First-principles data

LaAgGa (C2/m); r2SCAN; electrons per atom (filled shells, Ga 4s): 1.2; band centre from the Fermi level (filled shells, Ga 4s): -6.24 eV; electrons per atom (filled shells, Ga 4p): 2.3; band centre from the Fermi level (filled shells, Ga 4p): -1.91 eV
PdPtB (Pmn21); r2SCAN; electrons per atom (filled shells, Pd 4d): 9.2; band centre from the Fermi level (filled shells, Pd 4d): -3.34 eV; electrons per atom (filled shells, Pt 5d): 8.9; band centre from the Fermi level (filled shells, Pt 5d): -3.84 eV; electrons per atom (filled shells, B 2p): 2.4; band centre from the Fermi level (filled shells, B 2p): -5.07 eV
NaTlZnI<sub>4</sub> (P2<sub>1</sub>/m); r2SCAN+rVV10; electrons per atom (filled shells, Tl 6s): 2.0; band centre from the valence band top (filled shells, Tl 6s): -4.02 eV; electrons per atom (filled shells, Tl 6p): 0.9; electrons per atom (filled shells, Zn 3d): 10; band centre from the valence band top (filled shells, Zn 3d): -6.17 eV; electrons per atom (filled shells, I 5p): 5.5
Au<sub>6</sub>ZnIn (Fmmm); r2SCAN; electrons per atom (filled shells, Au 5d): 9.7; band centre from the Fermi level (filled shells, Au 5d): -4.63 eV; electrons per atom (filled shells, Zn 3d): 10; band centre from the Fermi level (filled shells, Zn 3d): -7.78 eV; electrons per atom (filled shells, In 5s): 1.3; band centre from the Fermi level (filled shells, In 5s): -6.44 eV
FeBPO<sub>4</sub>(OH)<sub>2</sub> (P3<sub>2</sub>21); r2SCAN+U; electrons per atom (filled shells, P 3p): 1.1; band centre from the valence band top (filled shells, P 3p): -7.32 eV; electrons per atom (filled shells, O 2p): 5.0; band centre from the valence band top (filled shells, O 2p): -5.17 eV
MoRh<sub>4</sub>Pt<sub>2</sub> (P1); r2SCAN; electrons per atom (filled shells, Mo 4d): 5.0; band centre from the Fermi level (filled shells, Mo 4d): -3.39 eV; electrons per atom (filled shells, Rh 4d): 8.2; band centre from the Fermi level (filled shells, Rh 4d): -3.00 eV; electrons per atom (filled shells, Pt 5d): 8.8; band centre from the Fermi level (filled shells, Pt 5d): -4.06 eV
LaPtSnH<sub>2</sub> (P6<sub>3</sub>/mmc); r2SCAN; electrons per atom (filled shells, La 5d): 2.0; band centre from the Fermi level (filled shells, La 5d): -3.03 eV; electrons per atom (filled shells, La 4f): 0.2; band centre from the Fermi level (filled shells, La 4f): -1.90 eV; electrons per atom (filled shells, Pt 5d): 8.9; band centre from the Fermi level (filled shells, Pt 5d): -3.94 eV
Au<sub>6</sub>In<sub>2</sub>Sn (C2/m); r2SCAN; electrons per atom (filled shells, Au 5d): 9.7; band centre from the Fermi level (filled shells, Au 5d): -4.58 eV; electrons per atom (filled shells, In 5s): 1.3; band centre from the Fermi level (filled shells, In 5s): -5.84 eV; electrons per atom (filled shells, In 5p): 2.2; band centre from the Fermi level (filled shells, In 5p): -3.90 eV
Pt<sub>5</sub>Cu<sub>4</sub>Zn (P4/mmm); r2SCAN; electrons per atom (filled shells, Pt 5d): 9.2; band centre from the Fermi level (filled shells, Pt 5d): -3.00 eV; electrons per atom (filled shells, Cu 3d): 9.7; band centre from the Fermi level (filled shells, Cu 3d): -2.32 eV; electrons per atom (filled shells, Zn 3d): 10; band centre from the Fermi level (filled shells, Zn 3d): -7.24 eV
Sc2Ni4P3 (P-62m); r2SCAN; electrons per atom (filled shells, Sc 3d): 2.0; band centre from the Fermi level (filled shells, Sc 3d): -2.81 eV; electrons per atom (filled shells, Ni 3d): 8.9; band centre from the Fermi level (filled shells, Ni 3d): -2.46 eV; electrons per atom (filled shells, P 3p): 4.0; band centre from the Fermi level (filled shells, P 3p): -4.94 eV
Sr<sub>3</sub>Pt<sub>4</sub>In<sub>4</sub> (Immm); r2SCAN; electrons per atom (filled shells, Pt 5d): 9.3; band centre from the Fermi level (filled shells, Pt 5d): -2.88 eV; electrons per atom (filled shells, In 5s): 1.3; band centre from the Fermi level (filled shells, In 5s): -5.68 eV; electrons per atom (filled shells, In 5p): 2.2; band centre from the Fermi level (filled shells, In 5p): -2.93 eV
Rb<sub>2</sub>K<sub>2</sub>HgP<sub>2</sub> (R-3m); r2SCAN+rVV10; electrons per atom (filled shells, Rb 4p): 6.0; band centre from the valence band top (filled shells, Rb 4p): -11.78 eV; electrons per atom (filled shells, K 3p): 6.0; band centre from the valence band top (filled shells, K 3p): -14.69 eV; electrons per atom (filled shells, Hg 5d): 9.9; band centre from the valence band top (filled shells, Hg 5d): -7.13 eV